DFT results

Task: estimate the r²SCAN+U result for Sr2MnMoO6 in I4/m.
Answer: √⟨u_c²⟩ of Sr at 298 K 0.091 Å, rms displacement of Sr perpendicular to c at 298 K 0.083 Å, √⟨u_c²⟩ of Mn at 298 K 0.070 Å, rms displacement of Mn perpendicular to c at 298 K 0.056 Å, √⟨u_c²⟩ of Mo at 298 K 0.057 Å and rms displacement of Mo perpendicular to c at 298 K 0.058 Å

Task: estimate the r2SCAN result for a neutral Mo vacancy in Ba3MoN4 in Pbca (Mo-rich).
Answer: E_f (unrelaxed) 13.67 eV

Task: estimate the r2SCAN result for NiIrB in Fdd2.
Answer: Ir-site Vzz -21.9 ×10²¹ V/m² and asymmetry parameter η of the Ir EFG tensor 0.56

Task: estimate the HSE06 + spin-orbit coupling result for holes in SrCu2F8 in I422 (remark: The holes are so heavy that they may hop rather than move in bands, which the calculation assumes).
Answer: 900 K Seebeck coefficient when doped to 1e+18 carriers per cubic centimeter 887 uV/K, 900 K Seebeck coefficient when doped to 1e+19 carriers per cubic centimeter 689 uV/K, 900 K Seebeck coefficient when doped to 1e+20 carriers per cubic centimeter 490 uV/K and 900 K Seebeck coefficient when doped to 1e+21 carriers per cubic centimeter 292 uV/K

Task: estimate the r²SCAN + spin-orbit coupling result for Cs2TcBr5Cl in I4mm.
Answer: orbital moment of Tc for c-axis magnetisation 0.035 μ_B, μ_orb of Tc (spins ∥ [1 −1 0]) 0.016 μ_B and μ_orb of Cl (spins ∥ [1 −1 0]) 0.004 μ_B

Q: What does r2SCAN give for YRh4B4 in P42/nmc?
A: The lowest plasmon energy ħω_pl is 18.88 eV and the width of the photon-energy range with hyperbolic dispersion is 0.00 eV.

Q: What does r2SCAN give for Ta2VB6 in P6/mmm (remark: The state that began with all its spins parallel has lost its moments, and lies 1.7 meV per spin above this order in r2SCAN, which is far less than parallel spins do in the model. So its spins don't follow the model, and none of these values can be relied on)?
A: The Curie–Weiss θ is -57 K.

Q: What does r²SCAN+rVV10 give for C4H4O4N2 in P21/c?
A: The O rms displacement from equilibrium along a, ⟨u_a²⟩^(1/2), at 298 K is 0.246 Å, the root-mean-square displacement of oxygen atoms along b at 298 K is 0.200 Å, the √⟨u_c²⟩ of O at 298 K is 0.204 Å, the N rms displacement from equilibrium along a, ⟨u_a²⟩^(1/2), at 298 K is 0.189 Å, the root-mean-square displacement of nitrogen atoms along b at 298 K is 0.173 Å and the √⟨u_c²⟩ of N at 298 K is 0.151 Å.

Task: estimate the r²SCAN+rVV10 with HSE06 band edges result for tetragonal Bi2OS2(001) on rhombohedral YOF(0001).
Answer: VBO (film − the substrate) 2.07 eV and CBO (film − the substrate) -3.92 eV

Q: What does r2SCAN give for Sr2PtGeN in P21/m?
A: The fraction of daylight transmitted by a 10-nm-thick film is 64 %.

Q: What does r²SCAN+rVV10 with HSE06 band edges give for a Ba atom occupying a K lattice site in KF·2H2O in Pmc21 (in the growth that favours it most) (remark: further charges may be stable)?
A: The formation energy with the Fermi level at midgap is 0.55 eV.

Task: estimate the r2SCAN result for Ti6Ir7Ga16 in Fm-3m.
Answer: lowest plasmon energy ħω_pl 18.81 eV

Q: What does r²SCAN + spin-orbit coupling give for TaCoIr in C2/m?
A: The μ_orb of Ta (spins ∥ [0.02 0 1]) is -0.001 μ_B, the μ_orb of Ir (spins ∥ [0.02 0 1]) is 0.012 μ_B, the μ_orb of Ta (spins ∥ [1 0 0.30]) is 0.010 μ_B and the μ_orb of Ir (spins ∥ [1 0 0.30]) is 0.016 μ_B.

Q: What does r²SCAN with HSE06 band edges give for Al on Sn's site in SrSnO3 in Imma (in the growth that favours it most) (remark: further charges may be stable; The perfect crystal gains by a distortion that a defect or a carrier set off in another calculation, so it is probably unstable at 0 K, and these numbers are for the undistorted form)?
A: The E_f(q = +2, EF = E_VBM) is 0.22 eV, the E_f(q = +1, EF = E_VBM) is 1.00 eV and the E_f(q = 0, EF = E_VBM) is 1.76 eV.

Q: What does r²SCAN with HSE06 band edges give for a Mn atom occupying a Mg lattice site in SrMgP3O2N5 in P21/c?
A: The transition level ε(+2/+1) measured from the VBM is 0.14 eV, the transition level ε(+2/+1) measured down from the CBM is 5.47 eV, the transition level ε(+1/0) measured from the VBM is 1.51 eV and the donor ionization energy (+1/0) is 4.10 eV.

Q: What does r2SCAN give for LaCeCu2O2Te2 in Pm?
A: The number of electrons in occupied 5s states per Te atom is 1.7, the Te 5s-band center vs. VBM (occupied states) is -12.26 eV, the number of electrons in occupied 5p states per Te atom is 4.7 and the Te 5p-band center vs. VBM (occupied states) is -3.80 eV.

Q: What does r2SCAN give for Zr2PtZn in Amm2?
A: The Pt-site Vzz is 29.3 ×10²¹ V/m² and the asymmetry parameter η of the Pt EFG tensor is 0.08.

Task: estimate the r2SCAN result for Sr3Zn in P4/mmm.
Answer: magnetization M 0.0 μB per atom

Q: What does r2SCAN give for the 197Au Mössbauer spectrum of La2AuGa3Al4 in P-4m2?
A: The quadrupole splitting ΔEQ of Au is -2.25 mm/s, the Au-site Vzz is -21.2 ×10²¹ V/m² and the asymmetry parameter η of the Au EFG tensor is 0.00.

Q: What does r2SCAN give for Ba2Ag3Au in Fmmm?
A: The Au-site Vzz is 22.3 ×10²¹ V/m², the asymmetry parameter η of the Au EFG tensor is 0.02, the magnitude of the Au quadrupole coupling constant is 294 MHz and the Au NQR frequency ν_NQR (highest line) is 147 MHz.

Q: What does r2SCAN give for ZrTi2AuN in P4/mmm?
A: The Néel temperature is 139 K, the Curie–Weiss θ is 87 K and the highest magnon speed is 30 km/s.

Q: What does HSE06 give for a vacant Sb site in half-Heusler ScPtSb in F-43m (remark: further charges may be stable)?
A: The acceptor ionization energy (0/-1) is 0.36 eV, the transition level ε(0/-1) measured down from the CBM is 0.58 eV, the transition level ε(-1/-2) measured from the VBM is 0.49 eV and the transition level ε(-1/-2) measured down from the CBM is 0.45 eV.

Q: What does r²SCAN+rVV10 shifted to the HSE06 gap give for C11H9N3O2S in P21?
A: The direct absorption onset at α = 10 μm⁻¹ is 2.06 eV and the coefficient of direct absorption for 589 nm light is 8.4 per μm.

Task: estimate the r²SCAN + spin-orbit coupling result for electrons in PbB4O7 in Pmn21.
Answer: 300 K Seebeck coefficient when doped to 1e+21 carriers per cubic centimeter -15 uV/K